Simulation summary

PET-OMat-S (machine-learned potential) predicts that NbW2Mo (Pmmm) (-1.5% biaxial strain in the (001) plane, other dimensions held) has an E_strain of 13.94 meV atom⁻¹ and a mean biaxial stress (tension positive) of -9.368 GPa.
MACE-MPA-0 (machine-learned potential) gives AuLi2P (P6_3/mmc) (ε_biax = +2.4% in the (0001) plane) an E_strain of 9.153 meV atom⁻¹ and a mean biaxial stress (tension positive) of 3.720 GPa.
LDA predicts that cubic cesium lead trifluoride (Pm-3m) (ε_biax = +0.75% in the (001) plane) has an E_strain of 1.025 meV atom⁻¹ and a mean biaxial stress (tension positive) of 0.987 GPa.
MACE-MPA-0 (machine-learned potential) predicts that TiWAl4 (Amm2) (-1% uniaxial strain along [001]) has an E_strain of 0.576 meV atom⁻¹ and an applied uniaxial stress (σ > 0 for tension) of -1.195 GPa.
WC predicts that wurtzite gallium(III) nitride (+2% [1-100] uniaxial strain, lateral dimensions fixed) has an E_strain of 3.940 meV atom⁻¹.
SevenNet-0 (machine-learned potential) gives Cd4SiS6 (Cc) (+1.8% [010]/[100] shear strain) an E_strain of 0.352 meV atom⁻¹ and a τ of 0.258 GPa.
revPBE predicts that FePI (Pmn2_1) (-2% [010] uniaxial strain) has an E_strain of 2.136 meV atom⁻¹ and an applied uniaxial stress (σ > 0 for tension) of -1.771 GPa.
r²SCAN predicts that CaF2 (Fm-3m) (+1.5% uniaxial strain along [110]) has an E_strain of 0.772 meV atom⁻¹ and an applied uniaxial stress (σ > 0 for tension) of 1.522 GPa.